First-principles data

TiC on GaN with a 14-plane AlN interlayer (strain −2%, indium in plane no. 3 of the channel) was studied in PBEsol (remark: planes in order from the GaN), where its sheet density equals 19.9 10¹²/cm², its mean barrier height equals 2.31 eV, its least buckling of a nitride plane equals 0.59 Å, its depth of the electron gas equals 5.74 Å and its subband splitting equals 1.14 eV. NbN-gated GaN with a 12-monolayer nitride barrier (layer sequence 9×Al, 1×In, 2×Al) and In in channel monolayer 3 at strain ε = −1.5% was studied in LDA (remark: planes in order from the GaN), where its sheet density equals 13.3 10¹²/cm², its least buckling of a nitride plane equals 0.57 Å, its depth of the electron gas equals 5.60 Å and its subband splitting equals 1.10 eV. NbC on nitride planes Al·Al·Al·Al·Al·Al·Al·Al·Al·Al·Al on GaN at −0.2% strain, In in channel plane 2 was studied in PBEsol (remark: planes in order from the GaN), where its sheet density equals 18.9 10¹²/cm², its mean barrier height equals 1.99 eV, its least buckling of a nitride plane equals 0.57 Å, its depth of the electron gas equals 3.63 Å and its subband splitting equals 0.848 eV. Within PBE, Hf on nitride planes Al·Al·Ga·Al·Al·Ga·Al·Al on GaN at −1% strain (remark: planes in order from the GaN) is found to have a sheet density of 8.35 10¹²/cm², a mean barrier height of 1.16 eV, a least buckling of a nitride plane of 0.60 Å, a depth of the electron gas of 14.3 Å and a subband splitting of 0.326 eV. Within PBE, TiN on nitride planes Al·Al·Al·Al·Al·Al·Al·Al·Al·Al on GaN at −1.1% strain, In in channel plane 2 (remark: planes in order from the GaN) is found to have a sheet density of 25.5 10¹²/cm², a mean barrier height of 1.77 eV, a least buckling of a nitride plane of 0.59 Å, a depth of the electron gas of 3.77 Å and a subband splitting of 0.935 eV. the AlN/GaN heterojunction at −2.4% strain with MoN as the gate, a 7 ML barrier and In in atomic plane 3 of the channel was studied in PBE (remark: planes in order from the GaN), where its sheet density equals 21.8 10¹²/cm², its least buckling of a nitride plane equals 0.61 Å, its depth of the electron gas equals 5.97 Å and its subband splitting equals 1.17 eV. Within LDA, Zr on nitride planes Al·Al·Al·Al·Al·Al·Al·Al·Al·Al·Al·Ga·Ga·Ga on GaN at +0.5% strain (remark: planes in order from the GaN) is found to have a sheet density of 37.4 10¹²/cm², a mean barrier height of 1.33 eV, a least buckling of a nitride plane of 0.53 Å, a depth of the electron gas of 10.4 Å and a subband splitting of 0.310 eV. Within LDA, Sc on nitride planes Al·Al·Al·Al·Al·Al on GaN at +0% strain, In in channel plane 6 (remark: planes in order from the GaN) is found to have a sheet density of 31.7 10¹²/cm², a mean barrier height of 1.20 eV, a least buckling of a nitride plane of 0.54 Å, a depth of the electron gas of 11.0 Å and a subband splitting of 0.629 eV.